Calculated properties

AgMgZn$_{2}$Se$_{4}$ in I$\bar{4}$2m / r2SCAN+rVV10 / formation energy per atom -0.69 eV/atom
YCoAl$_{2}$ in Cmmm / DFT-r2SCAN / formation energy per atom -0.44 eV/atom
La$_{2}$Sc$_{2}$Sb$_{2}$P in I4/mmm / r2SCAN+rVV10 / formation energy per atom -1.28 eV/atom
AgTa$_{4}$Te$_{8}$ in R$\bar{3}$m / r2SCAN+rVV10 / formation energy per atom -0.28 eV/atom
CdRhF$_{5}$ in C2/c / DFT-r2SCAN / formation energy per atom -2.05 eV/atom
Hg$_{2}$Mn$_{3}$O$_{8}$ in C2/m / r2SCAN+U / formation energy per atom -1.42 eV/atom
ScInBr$_{4}$ in C2/m / r2SCAN+rVV10 / formation energy per atom -1.50 eV/atom
K$_{5}$As$_{3}$O$_{10}$ in P2$_{1}$2$_{1}$2$_{1}$ / DFT-r2SCAN / formation energy per atom -1.80 eV/atom
RbKIn2Te4 in I422 / r2SCAN+rVV10 / formation energy per atom -0.89 eV/atom
Ca$_{4}$LaAu$_{5}$ in P4/mmm / DFT-r2SCAN / formation energy per atom -0.82 eV/atom
SrY$_{5}$S$_{6}$ in C2/m / DFT-r2SCAN / formation energy per atom -2.27 eV/atom
CaCuPuS$_{3}$ in Cmcm / DFT-r2SCAN / formation energy per atom -1.77 eV/atom